Calculated properties

r2SCAN predicts that FeAg4Pd2Cu2 (Cm) has a total magnetic moment per atom of 0.4 Bohr magnetons per atom.
HSE06 gives a NiCu3(11-20) slab (P-6m2) (6.2 Å film) (remark: doubtful: the cells may be in different spin or electronic states, so their differences needn't come from the stated change) a total magnetic moment per atom of 0.2 Bohr magnetons per atom.